{"formula": "bare (110)-oriented tungsten surface", "case": "ordered monolayer of the carboxylic acid C19H38O2 (R-COOH → RCOO* + ½ H2, R = octadecyl), 4.72 × 10¹⁴ molecules/cm², 1 per cell", "xc": "rev-vdW-DF2", "remark": "this kind of calculation missed its lab check", "film thickness from the topmost atom of the uncoated substrate to the topmost atom of the monolayer, ignoring hydrogen [angstrom]": 22.2}
{"formula": "bare (100)-oriented copper surface", "case": "ordered monolayer of the carboxylic acid C13H26O2 (R-COOH → RCOO* + ½ H2, R = dodecyl), 3.94 × 10¹⁴ molecules/cm², 1 per cell", "xc": "rev-vdW-DF2", "remark": "this kind of calculation missed its lab check", "film thickness from the topmost atom of the uncoated substrate to the topmost atom of the monolayer, ignoring hydrogen [angstrom]": 12.6}